DFT results

At the MACE-MPA-0 (machine-learned potential) level, Ti2ZrScP2 (No. 107) shows a lowest Γ-point phonon frequency excluding acoustic modes (imaginary reported as negative) of 143.8 1/cm.

According to MACE-MPA-0 (machine-learned potential), W2Nb5 (R-3m) has a lowest Γ-point phonon frequency excluding acoustic modes (imaginary reported as negative) of 121.4 1/cm.

At the DFT (r2SCAN) level, GaAg3 (Pm-3m) shows a lowest Γ-point phonon frequency excluding acoustic modes (imaginary reported as negative) of 84.68 1/cm.

At the DFT (r2SCAN) level, Ge3Si5 (R3m) (-0.8% uniaxial strain along [0001]) shows a lowest Γ-point phonon frequency excluding acoustic modes (imaginary reported as negative) of 63.93 1/cm.

According to PET-OMat-S (machine-learned potential), TiNb2AlC2 (P3m1) has a lowest Γ-point phonon frequency excluding acoustic modes (imaginary reported as negative) of 65.05 1/cm.

At the HISS level, Sr2AuO4 (I4/mmm) (on the lattice of Sr2CuO4) shows a lowest Γ-point phonon frequency excluding acoustic modes (imaginary reported as negative) of 131.3 1/cm.

At the DFT (r2SCAN) level, BaSrAgBi (F-43m) (+1.5% biaxial strain in the (111) plane) shows a lowest Γ-point phonon frequency excluding acoustic modes (imaginary reported as negative) of 47.31 1/cm.

According to SevenNet-0 (machine-learned potential), AuInBa2As2 (No. 187) (lattice parameters set to Ba2AgAuAs2 values) has a lowest Γ-point phonon frequency excluding acoustic modes (imaginary reported as negative) of -72.73 1/cm.

At the hybrid DFT (HSE06) level, Zn4IrCu (I4/mmm) shows a lowest Γ-point phonon frequency excluding acoustic modes (imaginary reported as negative) of 44.57 1/cm.

According to SevenNet-0 (machine-learned potential), TiTa2B6 (No. 191) has a lowest Γ-point phonon frequency excluding acoustic modes (imaginary reported as negative) of 105.3 1/cm.

At the DFT (PBEsol) level, ordered Ge0.75Si0.25 (No. 187) shows a lowest Γ-point phonon frequency excluding acoustic modes (imaginary reported as negative) of 49.34 1/cm, a mean κ_lat (T = 300 K) of 37.10 W m⁻¹ K⁻¹, a basal-plane (⊥ c) lattice thermal conductivity at T = 300 K of 42.18 W m⁻¹ K⁻¹ and an average κL at 300 K (isotopically pure) of 41.22 W m⁻¹ K⁻¹.

According to DFT (r2SCAN), CaBa2B2Se4O2 (No. 2) has a lowest Γ-point phonon frequency excluding acoustic modes (imaginary reported as negative) of 38.23 1/cm, an average high-frequency dielectric constant of 4.386 and a long-wavelength index of refraction (isotropic average) of 2.094.

According to PET-MAD-S 1.6 (machine-learned potential), ordered Mg0.75Zn0.25S (No. 166) has a lowest Γ-point phonon frequency excluding acoustic modes (imaginary reported as negative) of 82.58 1/cm.

At the PET-MAD-S 1.6+D3(BJ) (machine-learned potential) level, BSe (No. 166) (+1.6% equibiaxial strain in (0001), other strain components zero) shows a lowest Γ-point phonon frequency excluding acoustic modes (imaginary reported as negative) of 129.2 1/cm.

At the PET-OMat-S+D3(BJ) (machine-learned potential) level, Au2N2C2SO (No. 6) (biaxial ε∥ = +2%, (001) plane) shows a lowest Γ-point phonon frequency excluding acoustic modes (imaginary reported as negative) of 65.45 1/cm.

At the PET-OMat-S (machine-learned potential) level, Bi2SnMg (No. 122) (remark: metallic, and in good metals electrons carry most of the heat; the lattice part leaves out scattering by electrons, so may be too high) shows a lowest Γ-point phonon frequency excluding acoustic modes (imaginary reported as negative) of 16.63 1/cm, a mean κ_lat (T = 300 K) of 1.838 W m⁻¹ K⁻¹, a basal-plane (⊥ c) lattice thermal conductivity at T = 300 K of 1.808 W m⁻¹ K⁻¹, a κL along the c axis at 300 K of 1.898 W m⁻¹ K⁻¹ and an average κL at 300 K (isotopically pure) of 1.845 W m⁻¹ K⁻¹.